{"formula": "Hg4ZnS5", "sg": "R3m", "case": "-1.6% biaxial strain in the (10-10) plane", "xc": "Stillinger-Weber (force field)", "volume [Å³/atom]": 23.6}
{"formula": "Al7Ga2P3As6", "sg": "Cm", "case": "uniaxial [100] strain of -4.5%", "xc": "PET-OMAD-S (machine-learned potential)", "volume [Å³/atom]": 21.5}